| formula | space group | method | remark | highest phonon wavenumber at q = 0 (without LO–TO splitting) [cm^-1] |
|---|---|---|---|---|
| Ag4O5Te | I4/m | GGA-PBEsol | without LO-TO splitting | 672 |
| Pt5Cu7 | C2/m | GGA-PBEsol | without LO-TO splitting | 234 |
| BCoNi2 | Cmcm | MACE-MPA-0 (machine-learned potential) | without LO-TO splitting | 555 |
| BaPt2Zn4 | P4_2/mnm | MACE-MPA-0 (machine-learned potential) | without LO-TO splitting | 164 |
| FeGa3Mg2 | P6_3/mmc | GGA-PBEsol | without LO-TO splitting | 305 |
| CoCuTi6 | I4/mmm | GGA-PBEsol | without LO-TO splitting | 293 |
| AuPd3Sb6Sn2 | R-3 | PET-OMAD-S (machine-learned potential) | without LO-TO splitting | 195 |
| Al3Cu2NiY3 | P-62m | GGA-PBEsol | without LO-TO splitting | 303 |
| Al4Co5Ti | P4/mmm | r2SCAN meta-GGA | doubtful; without LO-TO splitting | 411 |
| Ca2BiS | R-3m | GGA-PBEsol | without LO-TO splitting | 240 |
| Ag2I6Te | P-31m | rVV10 | without LO-TO splitting | 134 |
| FeHf2Mn3 | P6_3/mmc | PET-OMat-S (machine-learned potential) | without LO-TO splitting | 306 |
| AlAuBr3Cl | P1 | DFT-LDA | without LO-TO splitting | 483 |
| Ag2InSr2 | C2/c | GGA-PBEsol | without LO-TO splitting | 139 |
| AsBa2HgSb | P2_1/m | PET-OMat-S (machine-learned potential) | without LO-TO splitting | 188 |
| Be2SSe4Zn3 | Cm | GGA-PBEsol | without LO-TO splitting | 536 |